With hybrid DFT (HSE06), we obtain for CdGaSbTe [R3m] a volume per atom of 31.9 Å³ per atom.